According to PBE0-D3(BJ)//ωB97X-D3(BJ), the electron-impact fragmentation of ScCl2(SH) gas into the positive ion ScCl2⁺ and the negative ion SH⁻ (remark: not checked against measurements) has a thermochemical threshold energy at 0 K of 8.82 eV.
According to HISS, substitutional chromium on the indium site in cubic In2O3 (In site in a shell of 6 O, mean radius 2.18 Å, charge states +1 and 0 with net moments of 2 μB and 3 μB respectively, the +1 state being metastable) (remark: such barriers missed their lab check, and real ones can be far lower) has a classical capture barrier from the configuration-coordinate curves (electron capture at charge +1) of 0.48 eV and a Marcus capture barrier (electron capture at charge +1) of 0.52 eV.
According to transition-state theory on ωB97M-V//r2SCAN+rVV10, HfCl4 adsorbed on a full inhibitor layer of trimethoxy(phenyl)silane (bound by SiPh(OMe)3 + H* → SiC8H11O2* + CH4O; 2.5 per nm²), less one molecule per cell, on amorphous HfO2 with 6.7 OH/nm² (1.19 nm² supercell) (remark: not checked against measurements; one patch of a glass that a learned potential made; the reference layer relaxed to a lower form; with estimated vibrations) has a Arrhenius activation energy of molecular desorption (250 °C) of 2.82 eV, a log10 of the rate constant of molecular desorption in s⁻¹ (150 °C) of -15.3, a log10 of the rate constant of molecular desorption in s⁻¹ (250 °C) of -8.9 and a log10 of the rate constant of molecular desorption in s⁻¹ (350 °C) of -4.5.
At the r2SCAN ΔSCF on r2SCAN+rVV10 geometries level, a C atom (bonded to H and 2 O, and to Si of the surface) of intact adsorbed HCOOH on bare (010) surface of NiSi (space group Pnma, b < a and b < c) (θ = 0.89 nm⁻²) (remark: its lab check passed, but had no case like this; the thin slab distorts; the surface is metastable, as it has a lower form) shows a core-level C 1s binding energy (from the Fermi level, calibrated to one measured line) of 286.76 eV.
At the HSE06 level, interstitial Ag in β-Si3N4 (space group P63/m) (in its lowest form at each charge) (remark: not checked against measurements) shows a lowest principal value of the elastic dipole (positive if it expands the crystal) (charge +1, Fermi level at the valence band top) of 1.6 eV, a middle principal value of the elastic dipole (positive if it expands the crystal) (charge +1, Fermi level at the valence band top) of 8.7 eV and a highest principal value of the elastic dipole (positive if it expands the crystal) (charge +1, Fermi level at the valence band top) of 8.7 eV.
At the ωB97M-V/SMD//B3LYP-D4 with no outer waters level, the aqueous conversion of [B(C2H3O2)(OH)2] (trigonal planar, singlet, ligand bound by 1 carboxyl O) to [B(C2H3O2)(OH)2(H2O)] (tetrahedral, singlet, ligand bound by 1 carboxyl O) (balanced by liquid water; ligand, in any protonation state: acetate) (remark: not checked against measurements) shows a standard Gibbs energy change at 25 °C of 27.8 kJ/mol.
At the scalar-relativistic MP2 level, the isolated neutral Si–Xe diatomic system (lowest-energy electronic solution found, head-on encounter, energy as ECM) (remark: not checked against measurements) shows a distance of closest approach (at 1000 eV) of 0.566 Å.
At the transition-state theory on rev-vdW-DF2//r2SCAN+rVV10 level, the reaction EtOH → C2H5O* + H* (by C-H scission, with further changes of bonds; EtOH = ethanol) on bare C54 TiSi2(001) surface (surface cell area 1.57 nm², p = 10 Pa) (remark: this method missed its lab check on sticking probabilities; assumes that the H is carried off; other bonds change too; the slab has a lower form; with estimated vibrations) shows a log10 of the net rate per site in s⁻¹, ignoring competing reactions (150 °C) of -0.3, a log10 of the net rate per site in s⁻¹, ignoring competing reactions (250 °C) of 0.5, a log10 of the net rate per site in s⁻¹, ignoring competing reactions (350 °C) of 0.6 and a log10 of the net rate per site in s⁻¹, ignoring competing reactions (450 °C) of 0.7.
At the transition-state theory on optB88-vdW//r2SCAN+rVV10 level, H2 adsorbed on methylated amorphous SiO2 (a model of SiOCH), with 2.8 Si-CH3 and 1.4 OH per nm², carrying the product of O-H* + Ru(dmbd)(CO)3 → O-Ru(CO)3(dmbd·H)* (surface cell area 1.45 nm², p = 10 Pa) (remark: not checked against measurements; one patch of a glass that a learned potential made; the slab may have a lower form) shows a log10 of the equilibrium fractional coverage by the intact molecule, ignoring reactions (250 °C) of -7.2.
At the PBEsol on rescaled r2SCAN geometries level, a self-supporting film (orientation (100), thickness 0.67 nm) of NbP (space group #109) (number of atomic layers N = 4) (remark: not checked against measurements) shows an excess energy over the bulk crystal (0 K) of 0.845 eV/atom and an excess energy per nominal surface area (0 K) of 2.87 J/m².
According to ωB97M-V//PBE0-D3(BJ), the gas-phase reaction SiI4 → SiI2 + I2 (remark: not checked against measurements) has a reaction enthalpy at 298 K of 270.6 kJ/mol.
At the PBEsol ΔSCF on r2SCAN+rVV10 geometries level, an I atom (in H2ISi; bonded to Si, and to 3 Cu of the surface) of reacted SiH2I2 (split into H2ISi (on Cu) and I (on Cu)) on adsorbate-free Cu(111) (θ = 1.14 nm⁻²) (remark: its lab check passed, but had no case like this; other products may be lower) shows a core-level I 3d5/2 binding energy (from the Fermi level, calibrated to one measured line) of 619.84 eV.
According to PBEsol, the Σ3 (111)[1-10] symmetric tilt grain boundary in bcc W (pulled along its normal at 0 K with the lateral lattice held, 30-site bicrystal 4.5 Å across at its narrowest with boundaries 14 Å apart, 520 eV cutoff, strain counted from the clean bicrystal's length, tension positive) has a normal stress (at 0% strain) of 0.5 GPa, a normal stress (at 3% strain) of 11.7 GPa, a normal stress (at 6% strain) of 21.3 GPa, a normal stress (at 9% strain) of 29.3 GPa, a normal stress (at 12% strain) of 35.2 GPa and a normal stress (at 15% strain) of 39.6 GPa.
At the RPBE on rescaled r2SCAN geometries level, a free-standing 2.96 nm thick (100) film of TiN (space group Fm-3m) (14 atomic layers, 300 K, current along [001]) (remark: not checked against measurements) shows a ballistic conductance per width of 41.4 G₀/nm, a ballistic conductance per cross-sectional area of 1.07 ×10¹⁵ S/m², a ratio to the bulk's ballistic conductance per area of 0.976 and a ratio to the bulk's conductivity (at the same constant relaxation time) of 0.926.
According to r2SCAN+rVV10, the reaction 1/2 O2(g) → O(surface) on O/Al(111) with 4.8 O atoms nm⁻² adsorbed on the originally clean surface (0.83 nm² surface cell) (remark: this method missed its lab check) has a mean reaction energy (from zero up to this coverage) of -4.83 eV and a mean reaction energy (from 3.6 per nm² up to this coverage) of -4.93 eV.
According to CCSD(T)//ωB97X-D3(BJ), the gas-phase silylation Zn(CH3)2 + SiH4 → Zn(SiH3)(CH3) + CH4 (remark: not checked against measurements) has a reaction enthalpy at 298 K of -30.2 kJ/mol.
According to PBE0-D3(BJ)//ωB97X-D3(BJ), MoCl4(OH)(g) dissociating to MoCl4(g) and OH(g) (remark: not checked against measurements) has a bond dissociation energy at 0 K of 2.43 eV.
According to harmonic transition-state theory on r2SCAN+rVV10//rev-vdW-DF2, the reaction AlH2(EtCp)* → AlH2* + (EtCp)* on Al/Ir-terminated IrAl(110) (remark: the same calculation in rev-vdW-DF2 missed its lab check on barriers; a bond is so stretched that an adsorbate may be little more than its pieces; a pose with a barely broken bond is lower; the path may rise further; only an estimate, as no saddle converged) has a log10 of the forward rate constant in s⁻¹ (200 °C) of 11.8, a log10 of the forward rate constant in s⁻¹ (300 °C) of 11.8 and a log10 of the forward rate constant in s⁻¹ (400 °C) of 11.9.
At the HSE06 ΔSCF on r2SCAN geometries level, an O atom (neighbours Zn at 1.89 Å (which has 4 O), Zn at 1.96 Å (4 O), In at 2.05 Å (4 O), In at 2.62 Å (6 O); 1.84 Å from the defect) at an O vacancy (charge +2; the missing O was bonded to 2 In, 1 Ga and 1 Zn; nearest metals Zn at 2.0 Å, In at 2.2 Å, Ga at 2.3 Å, In at 2.6 Å and Zn at 3.1 Å) in amorphous phase of In-Ga-Zn-O with 4:2:3 cation stoichiometry (remark: not checked against measurements; a learned potential made the glass; without the cell's charged background, about 0.2 eV higher per unit of positive charge) shows a core-level O 1s binding-energy shift (relative to its element's mean in the defect-free film) of 0.58 eV.
At the RPBE on r2SCAN geometries level, Li on Ti's site in TiAlN2 (space group I41/amd) (an ordered alloy) (remark: not checked against measurements) shows a solution energy (against bulk Li and bulk Ti) of 0.75 eV.
According to harmonic transition-state theory on RPBE//rev-vdW-DF2, the reaction CH3CH* → CH3* + CH* on Ru(0001) has a log10 of the forward rate constant in s⁻¹ (200 °C) of 2.2, a log10 of the forward rate constant in s⁻¹ (300 °C) of 4.1, a log10 of the forward rate constant in s⁻¹ (400 °C) of 5.5 and a log10 of the backward rate constant in s⁻¹ (300 °C, per site at unit coverages) of 1.4.
At the B2GP-PLYP-D3(BJ)//ωB97X-D3(BJ) level, the gas-phase dissociative ionization e⁻ + SiF(OMe) → SiF + OCH3⁺ (rearranged) + 2 e⁻ (remark: not checked against measurements) shows a thermochemical threshold energy at 0 K of 12.14 eV.
At the ωB97M(2)//PBE0-D3(BJ) level, the gas-phase reaction Si(OH)(OtBu)3 + NH3 → Si(NH2)(OH)(OtBu)2 + tBuOH (remark: not checked against measurements; the barrier from the reactants' complex may be much higher) shows an activation enthalpy at 298 K (one step, from separated reactants) of 130.4 kJ/mol.
According to DD-r2SCAN, substitutional ruthenium on the silicon site in zinc-blende SiC (lowest formation energy configuration for each q) (remark: not checked against measurements) has a transition level above valence band (+1/0) of 0.98 eV, a pressure coefficient of the transition level's height above the valence band (+1/0) of 6 meV/GPa and a pressure coefficient of the transition level's depth below the conduction band (+1/0) of -8 meV/GPa.